Simulation summary

Al2VTa in No. 123; r²SCAN; logarithmic volume derivative of the magnetic moment 3.40; bulk modulus B 152 GPa
ZrPdSe2 in No. 14; r2SCAN+rVV10; cell volume per atom 23.4 Å³ per atom
AmCu6O8Cl in No. 225; r²SCAN; DOS at the Fermi level (SOC included) 0.05 per eV per atom
rock-salt LaO in Fm-3m; r²SCAN; absorption cross section per unit volume of a small sphere in water from 400 to 700 nm 61 μm²/μm³; absorption cross section per unit volume of a small sphere in water from 700 to 1350 nm 5.2 μm²/μm³
SnInIrCa in No. 12; r²SCAN; absorption cross section per unit volume of a small sphere in water from 400 to 700 nm 19 μm²/μm³; absorption cross section per unit volume of a small sphere in water from 700 to 1350 nm 6.4 μm²/μm³
ZnInF5·7H2O in P-1; HSE06; calculated E_gap 6.45 eV
KRaYB2O6 in No. 160; r2SCAN with spin–orbit coupling; spin splitting ΔE_VB 0.00 meV; conduction band spin-splitting energy 1 meV; conduction-band spin-splitting coefficient α 0.06 eV Å
Cr2P5O16 in No. 13; r2SCAN+U; average QTAIM charge of Cr 2.13 e; average QTAIM charge of P 3.90 e; average QTAIM charge of O -1.48 e
Cu2Mg4Ca in No. 65; r²SCAN; average QTAIM charge of Ca 1.39 e; average QTAIM charge of Mg 0.85 e; average QTAIM charge of Cu -2.40 e
Sr2Al3Ge4 in Cmce; r²SCAN; average interband contribution to Im(ε) in the 800–2500 nm range 33
NiCo3Sc2 in No. 166; r²SCAN; scandium 3d occupation number per atom 2.0; occupied Sc 3d band centre relative to E_F -2.24 eV; cobalt 3d occupation number per atom 7.8; occupied Co 3d band centre relative to E_F -2.48 eV; nickel 3d occupation number per atom 8.9; occupied Ni 3d band centre relative to E_F -2.04 eV
Rb2TlPuSe4 in P2/m; r2SCAN+rVV10; local magnetic moment on Tl 0.05 Bohr magnetons; local magnetic moment on Pu 4.52 Bohr magnetons